Calculated properties

r²SCAN predicts that the (011) surface of Ca2PbO4 (space group Pbam) has a surface energy of 1.24 J/m2.